Computed values

formula & symmetry & system & method & remark & result \\
\hline
rhombohedral RhCo & R$\bar{3}$m, #166 & - & DFT-PBEsol & doubtful: it includes the strain energy of another functional's geometry & total energy with respect to the P$\bar{3}$m1 structure 11.63 meV/atom \\
Ga2InB3N6 & R3 & at 3 GPa & DFT-HSE06 & - & calculated band-gap energy 2.92 eV \\
orthorhombic TiTaSiGe & Pmmm, #47 & - & MACE-MPA-0 (machine-learned potential) & without LO-TO splitting & highest phonon wavenumber at q = 0 (without LO–TO splitting) 354 cm^-1 \\
monoclinic HfW$_2$NbO$_8$ & P2/m, #10 & - & DFT-PBEsol & - & DOS within ~0.4 eV of E$_F$ 0.448 states/eV per atom \\